Q: What does PBEsol (partly with r2SCAN force constants) + T-matrix and Boltzmann transport give for Mo_C in 4H-SiC [P6₃mc] (4H, C h-site, q = 0, off-site relaxed Mo, akin to an interstitial plus adjacent vacancy, n_def = 1 × 10^20 cm^-3, directional average) (remark: the same calculation in r2SCAN missed its lab check; from a small supercell, whose images affect the defect strongly)?
A: The lattice thermal conductivity at 300 K (with only the defect's mass change) is 165 W/(m K) and the lattice thermal conductivity at 300 K (with only the defect's force-constant change) is 202 W/(m K).

Task: estimate the r2SCAN + T-matrix and Boltzmann transport result for Be_Al in α-Al₂O₃ [R3̄c] (charge state +3, off-center Be, phonon-carrier scattering neglected, directionally averaged) (remark: this method missed its lab check on dopants that give free carriers; the defect's scattering is probably a little low).
Answer: lattice thermal conductivity at 300 K (1e17 defects/cm³) 39.5 W/(m K), lattice thermal conductivity at 300 K (1e18 defects/cm³) 39.3 W/(m K), lattice thermal conductivity at 300 K (1e19 defects/cm³) 37.9 W/(m K), lattice thermal conductivity at 300 K (1e20 defects/cm³) 29.1 W/(m K) and lattice thermal conductivity at 300 K (1e21 defects/cm³) 14.1 W/(m K)

Task: estimate the HSE06 (partly with r2SCAN force constants) + T-matrix and Boltzmann transport result for Li_Be in wurtzite BeO (defect charge -1, conc. 1E20 cm-3, w/o free-carrier scattering, directional avg.) (remark: the same calculation in r2SCAN missed its lab check on dopants that give free carriers; the defect's scattering is probably a little low).
Answer: lattice thermal conductivity at 300 K (free paths limited by boundaries to 20 nm) 49.0 W/(m K), lattice thermal conductivity at 300 K (free paths limited by boundaries to 100 nm) 117 W/(m K) and lattice thermal conductivity at 300 K (free paths limited by boundaries to 1000 nm) 199 W/(m K)

Q: What does r2SCAN + T-matrix and Boltzmann transport give for Al_In in wurtzite InN (neutral defects, 1 × 10²⁰ cm⁻³, directionally averaged) (remark: this method missed its lab check)?
A: The lattice thermal conductivity at 300 K (with only the defect's mass change) is 71.3 W/(m K) and the lattice thermal conductivity at 300 K (with only the defect's force-constant change) is 83.6 W/(m K).

Q: What does r2SCAN + T-matrix and Boltzmann transport give for the oxygen monovacancy (V_O) in monoclinic Ga₂O₃ (threefold-coordinated O site with two tetrahedral Ga neighbors, neutral charge state, defect concentration 1 × 10²⁰ cm⁻³, directionally averaged) (remark: this method missed its lab check; a lower structure may have been missed; this charge state may not be the stable one)?
A: The lattice thermal conductivity at 300 K (free paths limited by boundaries to 20 nm) is 5.60 W/(m K), the lattice thermal conductivity at 300 K (free paths limited by boundaries to 100 nm) is 9.01 W/(m K) and the lattice thermal conductivity at 300 K (free paths limited by boundaries to 1000 nm) is 13.7 W/(m K).

Task: estimate the PBEsol (partly with r2SCAN force constants) + T-matrix and Boltzmann transport result for Bi_C in cubic diamond (C) (charge state +1, free-carrier scattering neglected, defect concentration 1 × 10²⁰ cm⁻³) (remark: the same calculation in r2SCAN missed its lab check on dopants that give free carriers; from a small supercell, whose images affect the defect strongly).
Answer: lattice thermal conductivity at 300 K (free paths limited by boundaries to 20 nm) 63.2 W/(m K), lattice thermal conductivity at 300 K (free paths limited by boundaries to 100 nm) 167 W/(m K) and lattice thermal conductivity at 300 K (free paths limited by boundaries to 1000 nm) 296 W/(m K)

Q: What does HSE06 (partly with r2SCAN force constants) + T-matrix and Boltzmann transport give for Se_As in cubic InAs [F4̄3m] (charge state +1, free-carrier scattering neglected, defect concentration 1 × 10²⁰ cm⁻³) (remark: the same calculation in r2SCAN missed its lab check on dopants that give free carriers)?
A: The lattice thermal conductivity at 300 K (with only the defect's mass change) is 27.2 W/(m K).

Q: What does PBEsol (partly with r2SCAN force constants) + T-matrix and Boltzmann transport give for Ni on B's site in BN [F-43m] (neutral, 3 unpaired electrons, 1e20 defects/cm³) (remark: the same calculation in r2SCAN missed its lab check; leaves out scattering by the defect's spin or reorientation; from a small supercell, whose images affect the defect strongly)?
A: The lattice thermal conductivity at 300 K (free paths limited by boundaries to 20 nm) is 58.2 W/(m K), the lattice thermal conductivity at 300 K (free paths limited by boundaries to 100 nm) is 143 W/(m K) and the lattice thermal conductivity at 300 K (free paths limited by boundaries to 1000 nm) is 246 W/(m K).